Calculated properties

r2SCAN+rVV10 run on FeCrTe5 [Pnnm] finished: volume = 26.2 Å³ per atom
r²SCAN run on monoclinic GeRu₂O₅ [C2/c] finished: formation energy = -1.17 eV per atom
r2SCAN+U run on monoclinic HfMoO₄ [P2₁/c] finished: volume = 11.9 Å³ per atom
derived from r2SCAN and from AFQMC on cohesion (with the RPA's size correction) run on B₂O₃-II finished: cohesive energy per volume by AFQMC = 0.893 eV/Å³
r²SCAN run on monoclinic In₂Ti₂O₇ [C2/m] finished: shear modulus = 46 GPa, Young's modulus = 124 GPa
r²SCAN run on rhombohedral MnCr₂VTe₆ [R3̄] finished: shear modulus = 25 GPa, Young's modulus = 64 GPa
HSE run on B2AsP [I-42d] finished: theoretical least direct gap = 2.05 eV
r2SCAN+rVV10 run on Cs8AuTl3In5Ga3 [R-3] finished: shear modulus = 8 GPa, Young's modulus = 21 GPa
r²SCAN run on Ti3Mn [Fm-3m] finished: bulk modulus = 90 GPa
r2SCAN+U run on Mn2Sc2SiF6 [Fd-3m] finished: shear modulus = 28 GPa, Young's modulus = 76 GPa
r2SCAN+rVV10 run on trigonal SiB₂O₅ [P3₁21], ISPIN = 1 finished: theoretical least direct gap = 7.13 eV
r²SCAN run on orthorhombic Fe₃NS₂ [Cmc2₁] finished: formation energy = -0.36 eV per atom
r2SCAN+U run on rhombohedral HgNi₈O₉ [R3̄m] finished: largest atomic moment = 1.66 μB, magnetisation = 0.00 T, lead of parallel spins over the best other order = -93 meV per magnetic atom
r²SCAN run on tetragonal Ag₂AlBO₄ [P4₂/nnm] finished: theoretical least direct gap = 1.90 eV
r²SCAN run on cubic KCo₃Ru₄O₁₂ [Im3̄] finished: largest atomic moment = 1.85 μB, magnetisation = 0.00 T, size of the spin polarisation at Fermi level = 100 %, lead of parallel spins over the best other order = -84 meV per magnetic atom
r2SCAN+rVV10 run on monoclinic SnN₂O₆ [P2₁] finished: formation energy = -0.76 eV per atom
r²SCAN run on Ag2IrWO6 [P21/m] (remark: the magnetic order is undecided) finished: largest atomic moment = 0.45 μB, magnetisation = 0.09 T
r²SCAN run on CoAg6Sn [Pmmm] finished: volume = 17.2 Å³ per atom
PBEsol+DMFT at 600 K with a fixed double counting, paramagnetic run on Y3FeAl3Si2 [P-62m] finished: paramagnet's gap by DMFT = 0.0 eV, mass enhancement by DMFT = 1.47, electronic heat capacity coefficient γ by DMFT, per formula unit = 14.7 mJ/(mol K²), largest instantaneous local moment along one axis by DMFT = 1.88 μB, paramagnet's largest lasting local moment along one axis by DMFT = 0.72 μB
r²SCAN run on tetragonal BaSrY₂S₅ [P4/mmm] finished: formation energy = -2.25 eV per atom
r2SCAN+U run on HfVO3 [R3c] finished: bulk modulus = 182 GPa
r²SCAN run on cubic Fe₈VS₈ [Fm3̄m] finished: volume = 17.2 Å³ per atom
r²SCAN run on Ti13Mn5Cu6O4 [R-3m] finished: largest atomic moment = 3.19 μB, magnetisation = 0.08 T, size of the spin polarisation at Fermi level = 0.00 %, lead of parallel spins over the best other order = -71 meV per magnetic atom
r²SCAN run on tetragonal CoMnN [P4/mmm] finished: volume = 10.3 Å³ per atom